{"compound": "amorphous indium gallium zinc oxide with an atomic ratio of In:Ga:Zn = 4:1:1", "system": "O atom (bonded to 1 In, 1 Ga and 1 Zn; 3.92 Å from the defect) at an O vacancy (charge 0; the missing O was bonded to 2 In, 1 Ga and 1 Zn; nearest metals Zn at 1.7 Å, Ga at 2.0 Å, In at 2.4 Å, In at 2.6 Å and Ga at 3.2 Å)", "method": "r²SCAN", "remark": "such values missed their lab check; a learned potential made the glass", "¹⁷O C_Q [MHz]": 4.85, "η_Q": 0.65}
{"compound": "amorphous InZnO_x (In/Zn = 2/1)", "system": "O atom (bonded to 3 In and 1 Zn; 3.03 Å from the defect) at interstitial H (charge -1; as a hydroxyl; nearest metals In at 2.4 Å, In at 2.7 Å, In at 2.7 Å, In at 3.3 Å and In at 3.4 Å)", "method": "r²SCAN", "remark": "such values missed their lab check; a learned potential made the glass; it may ionize in a larger cell; metals trap two of the electrons, and in HSE06 such forms are almost never as stable as charge +1", "¹⁷O C_Q [MHz]": 2.85, "η_Q": 0.67}